Within PBEsol, with HSE06's band energies, chalcopyrite CdGeP2 in I-42d is found to have a hole weighted mobility μw (mobility × DOS mass^(3/2)) of 110 cm2/V·s and a basal-plane hole mobility (tetragonal, trigonal or hexagonal crystal) of 400 cm2/V·s.
Within PBEsol, with HSE06's band energies, chalcopyrite BeSnAs2 is found to have a hole weighted mobility μw (mobility × DOS mass^(3/2)) of 120 cm2/V·s and a basal-plane hole mobility (tetragonal, trigonal or hexagonal crystal) of 810 cm2/V·s.
Within PBEsol, with HSE06's band energies, defect chalcopyrite CdIn2Se4 in I-4 is found to have a hole weighted mobility μw (mobility × DOS mass^(3/2)) of 25 cm2/V·s and a basal-plane hole mobility (tetragonal, trigonal or hexagonal crystal) of 59 cm2/V·s.
Within PBEsol, with HSE06's band energies, chalcopyrite CuAlS2 in I-42d is found to have a hole weighted mobility μw (mobility × DOS mass^(3/2)) of 75 cm2/V·s and a basal-plane hole mobility (tetragonal, trigonal or hexagonal crystal) of 50 cm2/V·s.
Within PBEsol, with HSE06's band energies, rhombohedral K3Ag3P2 in R-3m is found to have a hole weighted mobility μw (mobility × DOS mass^(3/2)) of 28 cm2/V·s and a basal-plane hole mobility (tetragonal, trigonal or hexagonal crystal) of 34 cm2/V·s.
chalcopyrite BeSnP2 was studied in PBEsol, with HSE06's band energies, where its hole weighted mobility μw (mobility × DOS mass^(3/2)) equals 130 cm2/V·s and its basal-plane hole mobility (tetragonal, trigonal or hexagonal crystal) equals 440 cm2/V·s.
Within PBEsol, with HSE06's band energies, Ag2BeGeS4 in I-4 is found to have a hole weighted mobility μw (mobility × DOS mass^(3/2)) of 49 cm2/V·s and a basal-plane hole mobility (tetragonal, trigonal or hexagonal crystal) of 15 cm2/V·s.
Within PBEsol, with HSE06's band energies, CdI2-type GeI2 in P-3m1 is found to have a hole weighted mobility μw (mobility × DOS mass^(3/2)) of 19 cm2/V·s and a basal-plane hole mobility (tetragonal, trigonal or hexagonal crystal) of 10 cm2/V·s.
Within PBEsol, with HSE06's band energies, 2H-MoS2 in P63/mmc is found to have a hole weighted mobility μw (mobility × DOS mass^(3/2)) of 250 cm2/V·s and a basal-plane hole mobility (tetragonal, trigonal or hexagonal crystal) of 500 cm2/V·s.
Within PBEsol, with HSE06's band energies, T2-MgAl2C2 in P-3m1 is found to have a hole weighted mobility μw (mobility × DOS mass^(3/2)) of 360 cm2/V·s and a basal-plane hole mobility (tetragonal, trigonal or hexagonal crystal) of 24 cm2/V·s.
Within PBEsol, with HSE06's band energies, corundum-type In2O3 in R-3c is found to have a hole weighted mobility μw (mobility × DOS mass^(3/2)) of 240 cm2/V·s and a basal-plane hole mobility (tetragonal, trigonal or hexagonal crystal) of 3 cm2/V·s.